DFT results

formula & symmetry & system & functional & mean density of states in a window of roughly ±0.2 eV centred on E$_F$ [states/eV per atom] \\
\hline
MgY2Sc & P4mm & (110) surface, 14.9 Å film & LDA & 1.721 \\